## YS [Fm-3m, no. 225], on the lattice of YSe
DFT (LDA) results
near-Fermi-level density of states (DOS, window half-width ≈ 0.2 eV): 0.485 states/eV per atom
mean Fermi speed: 8.331 10⁵ m/s